formula	system	functional	remark	result
Zr(NMe2)4 adsorbed on fluorinated monoclinic HfO2(-111), with 18.3 F per nm²	molecularly adsorbed at 0.76 per nm²	RPBE-D3//r²SCAN+rVV10	not checked against measurements; the surface is metastable, as it has a lower form; a bond of the surface opens	adsorption energy (negative if bound) -2.10 eV
Si(OEt)4 adsorbed on amorphous Al2O3 with 7.2 OH per nm²	molecularly adsorbed at 0.45 per nm²	ωB97M-V//r²SCAN+rVV10	not checked against measurements; one small patch, and a learned potential made the glass; the surface is metastable, as it has a lower form	adsorption energy (negative if bound) -1.71 eV
H₂O₂ adsorbed on α-cristobalite SiO₂(101) with 4.9 × 10¹⁴ single silanols per cm²	molecularly adsorbed at 0.61 per nm²	HSE06-D3//r²SCAN+rVV10	the same calculation in r2SCAN+rVV10 missed its lab check	adsorption energy (negative if bound) -0.72 eV
dmbd adsorbed on Ru(10-15)	dmbd: 2,3-dimethylbutadiene	r²SCAN+rVV10//rev-vdW-DF2	the same calculation in rev-vdW-DF2 missed its lab check	adsorption energy (negative if bound) -3.59 eV; formation energy (against CH4(g) and H2(g)) 2.93 eV
XeF₂/Si(100)-(2×1)-Cl (one Cl bonded to each dimer atom)	molecularly adsorbed at 0.85 per nm²	r²SCAN+rVV10	not checked against measurements; at best metastable, as a reacted form is lower in r2SCAN+rVV10	adsorption energy (negative if bound) -0.29 eV